Compound  System  Method  Result
TS1 for H<sub>3</sub>PO<sub>4</sub> cleavage of the Si-N bond in Si(NHSiH<sub>3</sub>)(NH<sub>2</sub>)<sub>2</sub>-NH<sub>2</sub>, a Si3N4 cluster model, in the presence of H<sub>3</sub>O⁺ in water  3 further explicit waters, etchant at 1 mol/L, its parts already together, associative path; at this point: Si-O forms  B3LYP-D4/C-PCM  Si-N bond distance (bond to the leaving group) 1.701 Å; imaginary-mode frequency ν<sub>i</sub> (magnitude) 89 cm-1; Si···O distance for the bond being formed 2.438 Å; ∠(incoming group···central atom–leaving group) 172 deg
first intermediate along the water-hydrolysis pathway of the Si-N bond of SiF<sub>3</sub>-NHBH<sub>2</sub> (SiBN cluster) in aqueous solution  3 further explicit waters, in pure water, associative path; at this point: adduct  B3LYP-D4/C-PCM  Si-N bond distance (bond to the leaving group) 1.742 Å; d(Si–O) of the new bond 1.729 Å; ∠(new ligand–central atom–leaving group) 122 deg
2nd intermediate of water, aided by NH<sub>3</sub>, cleaving the Si–N bond of Si(CH<sub>3</sub>)(NH<sub>2</sub>)<sub>2</sub>–NHSiH<sub>3</sub> (cluster model, SiCN) in aqueous solution  3 further explicit waters, etchant at 1 mol/L, associative path; at this point: adduct  B3LYP-D4/C-PCM  Si-N bond distance (bond to the leaving group) 1.747 Å; d(Si–O) of the new bond 1.773 Å; ∠(new ligand–central atom–leaving group) 90 deg
third transition state in the aqueous cleavage of the Si-N bond of Si(NH2)(OH)2-N(SiH3)2 (a cluster model of silicon nitride) by two HF  3 further explicit waters, etchant at 1 mol/L, its parts already together, associative path; at this point: 2 H transfers  B3LYP-D4/C-PCM  Si-N bond distance (bond to the leaving group) 1.838 Å; imaginary-mode frequency ν<sub>i</sub> (magnitude) 629 cm-1
intermediate in the aqueous cleavage of the Si-N bond of Si(OH)3-NHSiH3 (a cluster model of silicon nitride) by acid hydrolysis with H3O⁺  no further explicit waters, etchant at 1 mol/L, associative path; at this point: adduct  B3LYP-D4/C-PCM  Si-N bond distance (bond to the leaving group) 1.890 Å
second intermediate in the aqueous cleavage of the Si-N bond of Si(OSiH3)3-NHSiH3 (a cluster model of silicon oxynitride) by F⁻ with NH4⁺  3 further explicit waters, etchant at 1 mol/L, its parts already together, associative path; at this point: adduct  B3LYP-D4/C-PCM  Si-N bond distance (bond to the leaving group) 1.942 Å; d(Si–F) of the new bond 1.732 Å; ∠(new ligand–central atom–leaving group) 179 deg
the third intermediate in the aqueous cleavage of the Si-N bond of Si(NHSiH3)2(NH2)-NHSiH3 (a cluster model of silicon nitride) by HF  3 further explicit waters, etchant at 1 mol/L, associative path; at this point: adduct  B3LYP-D4/C-PCM  Si-N bond distance (bond to the leaving group) 1.755 Å; d(Si–F) of the new bond 1.729 Å; ∠(new ligand–central atom–leaving group) 91 deg
third transition state in the aqueous cleavage of the Si-N bond of Si(OH)3-NHSi(OH)3 (a cluster model of silicon nitride) by F⁻ with NH4⁺  3 further explicit waters, etchant at 1 mol/L, its parts already together, associative path; at this point: Si-N breaks  B3LYP-D4/C-PCM  Si-N bond distance (bond to the leaving group) 2.371 Å; imaginary-mode frequency ν<sub>i</sub> (magnitude) 154 cm-1
intermediate of the gas-phase ligand exchange Ir(Me-amd)(CO)2 + SiH3N(CH3)2 → Ir(N(CH3)2)(CO)2 + SiH3N(C(CH3)(NCH3))(CH3)  singlet, with both the old and the new bonds; Me-amd: N,N'-dimethylacetamidinate  ωB97X-D3(BJ)  r_Si–N (bond formed during the reaction) 1.86 Å; Mayer bond order of the Si–N bond formed in the reaction 0.76
transition state no. 3 for nucleophilic F⁻ cleavage of the Si-N bond in the silicon nitride cluster model Si(OH)<sub>3</sub>-NHSiH<sub>3</sub>, in water  4 further explicit waters, etchant at 1 mol/L, associative path; at this point: H transfer  B3LYP-D4/C-PCM  Si-N bond distance (bond to the leaving group) 2.056 Å; imaginary-mode frequency ν<sub>i</sub> (magnitude) 610 cm-1
second transition state in the aqueous cleavage of the Si-N bond of Si(OSi(OH)3)(OH)2-NHSiH3 (a cluster model of nitride with silica on it) by HF with HCl  3 further explicit waters, etchant at 1 mol/L, its parts already together, associative path; at this point: Si-N breaks  B3LYP-D4/C-PCM  Si-N bond distance (bond to the leaving group) 2.473 Å; imaginary-mode frequency ν<sub>i</sub> (magnitude) 137 cm-1
transition state of the gas-phase ligand exchange Ta(N(CH3)2)5 + SiH2Cl2 → Ta(N(CH3)2)4Cl + SiH2ClN(CH3)2  singlet pathway, elementary step 2 of 2  ωB97X-D3(BJ)  r_Si–N (bond formed during the reaction) 1.89 Å; Mayer bond order of the Si–N bond formed in the reaction 0.75
the intermediate in the aqueous cleavage of the Si-N bond of Si(NH2)3-NHBH2 (a cluster model of SiBN) by HF2⁻  3 further explicit waters, etchant at 1 mol/L, associative path; at this point: adduct  B3LYP-D4/C-PCM  Si-N bond distance (bond to the leaving group) 1.834 Å; d(Si–F) of the new bond 1.935 Å; ∠(new ligand–central atom–leaving group) 179 deg
first transition state in the aqueous cleavage of the Si-N bond of Si(NH2)2(OH)-NH2 (a cluster model of silicon nitride) by HO2⁻ (keeping its O-O bond)  3 further explicit waters, etchant at 1 mol/L, associative path; at this point: Si-O forms  B3LYP-D4/C-PCM  Si-N bond distance (bond to the leaving group) 1.741 Å; imaginary-mode frequency ν<sub>i</sub> (magnitude) 141 cm-1; Si···O distance for the bond being formed 2.412 Å; ∠(incoming group···central atom–leaving group) 78 deg
third intermediate in the aqueous cleavage of the Si-N bond of SiF3-NHSi(OH)3 (a cluster model of silicon nitride) by F⁻  3 further explicit waters, etchant at 1 mol/L, associative path; at this point: adduct  B3LYP-D4/C-PCM  Si-N bond distance (bond to the leaving group) 1.986 Å; d(Si–O) of the new bond 1.771 Å; ∠(new ligand–central atom–leaving group) 86 deg
second activated complex formed as F⁻ breaks the Si–N bond of SiF<sub>3</sub>-NHSi(CH<sub>3</sub>)<sub>3</sub> (a cluster mimicking SiCN) in aqueous solution  3 further explicit waters, etchant at 1 mol/L, associative path; at this point: Si-O forms  B3LYP-D4/C-PCM  Si-N bond distance (bond to the leaving group) 1.767 Å; imaginary-mode frequency ν<sub>i</sub> (magnitude) 83 cm-1; Si···O distance for the bond being formed 2.593 Å; ∠(incoming group···central atom–leaving group) 85 deg